Calculated properties

ZrSiO4 (I41/amd), La on Zr's site, charge 0, spin 1/2, about C1 symmetry by r2SCAN on HSE06 geometries (remark: the defect's images may have set the spin's place) → total spin population on the La atoms 0.01 electrons, total spin population on the O atoms 1.03 electrons, total spin population on the Si atoms -0.01 electrons, total spin population on the Zr atoms -0.02 electrons
hexagonal La₂O₃, N-N pair (N_O–N_O), charge +2, spin 1, on the O site with 6 La at a mean 2.73 Å and the O site with 4 La at a mean 2.39 Å, about Cs symmetry by DFT-HSE06 → total spin population on the La atoms 0.23 electrons, total spin population on the N atoms 1.65 electrons, total spin population on the O atoms 0.12 electrons